crystal, space group, case, method, remark, result
Hf2PdNiSi4, Pm, "Sb substituting for Si (site 4 of 4), 1 in 16", r²SCAN, -, average DOS within approximately ±0.4 eV of the Fermi level 0.448 states/eV per atom
B2 FeSi, -, "Sb_Si, 1 of 16 replaced", r2SCAN+SOC, -, average DOS within approximately ±0.4 eV of the Fermi level 0.652 states/eV per atom
Mg2Y2Pd8SnPb3, Cm, -, GGA-PBEsol, -, average DOS within approximately ±0.4 eV of the Fermi level 0.421 states/eV per atom; ΔH_mix relative to MgYPd4Sn2 (R-3m) and MgYPd4Pb2 (R-3m) -2.977 meV per atom
TiSnS2Se2, Cm, "V_Se⁰ (site 3 of 3), calculated in a cell of 36 atoms", r²SCAN, -, average DOS within approximately ±0.4 eV of the Fermi level 0.318 states/eV per atom
Ca2SnBiO6, R3, "Ca_i⁰, calculated in a cell of 30 atoms", GGA-PBEsol, "doubtful: the average over energy may be far from the value at the Fermi level itself, and can even change the other way", average DOS within approximately ±0.4 eV of the Fermi level 0.102 states/eV per atom
TaRu2Rh, P4/mmm, "Ta_Rh⁰, calculated in a cell of 32 atoms", r²SCAN, -, average DOS within approximately ±0.4 eV of the Fermi level 0.870 states/eV per atom
Ir4Cu3O12, Im-3, "neutral Ir interstitial, 38-atom cell", HSE06, "doubtful: the run may have ended in a false, metastable or unconverged electronic or spin state", average DOS within approximately ±0.4 eV of the Fermi level 0.330 states/eV per atom
PtAgF6, R-3, "neutral Ag-on-Pt antisite, 32-atom cell", r2SCAN+SOC, -, average DOS within approximately ±0.4 eV of the Fermi level 0.471 states/eV per atom
Hf2Zr2NbS10, P-3m1, "S_Hf⁰, calculated in a cell of 45 atoms", r2SCAN+D3(BJ), -, average DOS within approximately ±0.4 eV of the Fermi level 0.191 states/eV per atom
FeCo2, R3m, "neutral Co-on-Fe antisite (6-fold site), 24-atom cell", GAM, -, average DOS within approximately ±0.4 eV of the Fermi level 1.013 states/eV per atom; spin polarisation near the Fermi level -75.79 %; total magnetization of the cell 49.08 μB; largest local magnetic moment (spin contribution) 2.956 μB
Ba6O5F, C2/m, -, HSE06, -, average DOS within approximately ±0.4 eV of the Fermi level 0.172 states/eV per atom
Ca2Pd6Ge3, P31m, -, BEEF-vdW, -, average DOS within approximately ±0.4 eV of the Fermi level 0.474 states/eV per atom
La6Ir2PtNi, R3, "Pd_Pt, 1 of 4 replaced", GGA-PBEsol, -, average DOS within approximately ±0.4 eV of the Fermi level 0.756 states/eV per atom
Ni3ZnSi2, P6/mmm, -, MGGAC, -, average DOS within approximately ±0.4 eV of the Fermi level 0.397 states/eV per atom
ScFe4P2, P4_2/mnm, -, GGA-PBEsol, -, average DOS within approximately ±0.4 eV of the Fermi level 0.973 states/eV per atom; spin polarisation near the Fermi level -6.37 %; largest local magnetic moment (spin contribution) 0.659 μB
AgSn5, Fmmm, "neutral Sn vacancy (site 2 of 3), 24-atom cell", GGA-PBEsol, -, average DOS within approximately ±0.4 eV of the Fermi level 0.457 states/eV per atom
τ-MnAl, P4/mmm, "Zr substituting for Al, 1 in 16", r2SCAN+rVV10, -, average DOS within approximately ±0.4 eV of the Fermi level 0.531 states/eV per atom; spin polarisation near the Fermi level -37.04 %; total magnetization of the cell 41.56 μB; largest local magnetic moment (spin contribution) 2.833 μB
Y6GeTe3Se2, C2/m, "I_Te (site 1 of 2), 1 of 9 replaced", HSE06, -, average DOS within approximately ±0.4 eV of the Fermi level 0.335 states/eV per atom
Pt3In2, P63/mmc, "Fe substituting for In (site 3 of 3), 1 in 16", GGA-PBEsol, -, average DOS within approximately ±0.4 eV of the Fermi level 0.286 states/eV per atom; spin polarisation near the Fermi level -17.16 %; total magnetization of the cell 4.226 μB; largest local magnetic moment (spin contribution) 3.419 μB
Pt2Pd3, I4/mmm, "neutral Pt vacancy, 25-atom cell", HSE06, -, average DOS within approximately ±0.4 eV of the Fermi level 1.194 states/eV per atom
famatinite-type Cu3SbSe4, -, "Mo_Cu (site 1 of 2), 6.67% Mo-doped", GGA-PBEsol, -, average DOS within approximately ±0.4 eV of the Fermi level 0.401 states/eV per atom
D022 VAl3, I4/mmm, "Re_Al (site 2 of 2), 1 of 27 replaced", HSE06, -, average DOS within approximately ±0.4 eV of the Fermi level 0.293 states/eV per atom
VNi5In, P4/mmm, -, HISS, -, average DOS within approximately ±0.4 eV of the Fermi level 0.402 states/eV per atom
Nb3AlC2N2, P3m1, -, rMS-RPBEl, -, average DOS within approximately ±0.4 eV of the Fermi level 0.479 states/eV per atom
Au12CuIn3, P4/mmm, "V_In⁰ (site 2 of 2), calculated in a cell of 32 atoms", HSE06, -, average DOS within approximately ±0.4 eV of the Fermi level 0.249 states/eV per atom
TiTa2VC3, R3m, -, optPBE-vdW, "doubtful: the average over energy may be far from the value at the Fermi level itself, and can even change the other way", average DOS within approximately ±0.4 eV of the Fermi level 0.561 states/eV per atom
CuAl2O4, Fd-3m, -, AM05, -, average DOS within approximately ±0.4 eV of the Fermi level 0.500 states/eV per atom; spin polarisation near the Fermi level -65.31 %; largest local magnetic moment (spin contribution) 0.630 μB
BaCa2Mg, C2/m, "Cs_Ba, 1 of 8 replaced", r²SCAN, -, average DOS within approximately ±0.4 eV of the Fermi level 1.061 states/eV per atom
MnCo2Al, Fm-3m, "Pb_Mn, 25% Pb-doped", HISS, -, average DOS within approximately ±0.4 eV of the Fermi level 0.337 states/eV per atom; spin polarisation near the Fermi level -42.43 %; total magnetization of the cell 26.92 μB; largest local magnetic moment (spin contribution) 4.244 μB
GeSiC, P1, -, r2SCAN+rVV10+SOC, -, average DOS within approximately ±0.4 eV of the Fermi level 0.138 states/eV per atom
CrTa2NbC4, R3m, "Hf substituting for Nb, 1 in 4", r²SCAN, -, average DOS within approximately ±0.4 eV of the Fermi level 0.296 states/eV per atom; spin polarisation near the Fermi level 2.27 %; total magnetization of the cell 9.155 μB; largest local magnetic moment (spin contribution) 2.281 μB
Pt2Te3, C2/m, "Li_Pt (next to 3 Pt and 3 Te), 1 of 12 replaced", rVV10, -, average DOS within approximately ±0.4 eV of the Fermi level 0.411 states/eV per atom